[r²SCAN+rVV10] bare tetragonal SrTiO3(001), TiO2-ended, etch step CH2F2(g) → CH2F (on 1 O and 1 Ti) + F (on 1 Ti) (CH2F2 breaking its C-F bond), 1.21 nm² cell: Bader charge on the reacting Ti atom in the transition state = 2.35 e, Bader charge on the reacting O atom in the transition state = -1.25 e, Bader charge on the reacting C atom in the transition state = 0.89 e, Bader charge on the reacting F atom in the transition state = -0.66 e
[r²SCAN+rVV10] bare TiN(100), reaction H2S → SH* + H* (dissociative adsorption), 1.16 nm² cell (remark: its electronic state is in doubt): Bader charge on the reacting Ti atom in the transition state = 1.84 e, Bader charge on the reacting N atom in the transition state = -1.75 e, Bader charge on the reacting S atom in the transition state = -0.37 e, Bader charge on the reacting H atom in the transition state = 0.27 e
[r²SCAN+rVV10] (101) surface of α-cristobalite SiO₂ with 4.9 Q³ silanols per nm², reaction O-Ti(OMe)3* + H2O → O-Ti(OH)(OMe)2* + MeOH (co-reactant's ligand exchange; following O-H* + Ti(OMe)4 → O-Ti(OMe)3* + MeOH; the grafted Ti is bonded to one O and one OH of the surface), 1.63 nm² cell (remark: charges from the smooth valence density): net Bader charge of the reacting Ti at the TS = 2.29 e